First-principles data

formula; space group; functional; cell volume per atom [Å³/atom]
Na6H2Cl3F; Cm; r2SCAN meta-GGA; 18.0
Pb4CdTe5; No. 12; HSE06 hybrid DFT; 33.2